{"compound": "CuZn₂AlS₄", "space_group": "No. 7", "method": "hybrid DFT (HSE06)", "calculated energy band gap [eV]": 3.05}
{"compound": "K₂ZnGeO₄", "space_group": "No. 29", "method": "hybrid DFT (HSE06)", "calculated energy band gap [eV]": 4.82}
{"compound": "GeSiTe2", "space_group": "R3m", "method": "hybrid DFT (HSE06)", "calculated energy band gap [eV]": 0.42}
{"compound": "EuSb₁₁As₁₂Te₃₅I", "space_group": "No. 8", "method": "hybrid DFT (HSE06)", "calculated energy band gap [eV]": 0.65}
{"compound": "FrPaO₃", "space_group": "No. 221", "method": "DFT (r2SCAN)", "calculated energy band gap [eV]": 3.00}
{"compound": "Hg₂Zn₃GeP₂Se₄", "space_group": "No. 115", "method": "DFT (r2SCAN)", "calculated energy band gap [eV]": 0.07}
{"compound": "Li₂Be₇Nb₂O₁₁", "space_group": "No. 160", "method": "hybrid DFT (HSE06)", "calculated energy band gap [eV]": 2.67}
{"compound": "chalcopyrite copper indium disulfide", "space_group": "No. 122", "method": "hybrid DFT (HSE06)", "calculated energy band gap [eV]": 1.29, "expt.": "band gap 1.53 eV (chalcopyrite, 300 K)"}
{"compound": "LuNi", "space_group": "No. 141", "method": "DFT (r2SCAN)", "calculated energy band gap [eV]": 0.00}
{"compound": "Ba2ZnO3", "space_group": "Imm2", "method": "DFT (r2SCAN)", "calculated energy band gap [eV]": 1.72}
{"compound": "PtCu₆", "space_group": "No. 166", "method": "DFT (r2SCAN)", "calculated energy band gap [eV]": 0.00}
{"compound": "Zr₈O₂N₃", "space_group": "No. 12", "method": "DFT (r2SCAN)", "calculated energy band gap [eV]": 0.00}
{"compound": "Ti₅Pt₂B₈", "space_group": "No. 71", "method": "DFT (r2SCAN)", "calculated energy band gap [eV]": 0.00}
{"compound": "WBS4", "space_group": "P1", "method": "HSE06+D3", "calculated energy band gap [eV]": 2.50}
{"compound": "CsSr₃Nb₈O₁₆", "space_group": "No. 6", "method": "DFT (r2SCAN)", "calculated energy band gap [eV]": 0.00}
{"compound": "BaNiO₂", "space_group": "No. 62", "method": "hybrid DFT (HSE06)", "calculated energy band gap [eV]": 3.11}